According to r²SCAN, Sn₂O(PO₄)₂ [No. 12] has a r2SCAN high-frequency relative permittivity of 3.03.

At the r²SCAN level, InSbTe₃ [No. 160] shows a r2SCAN high-frequency relative permittivity of 16.38.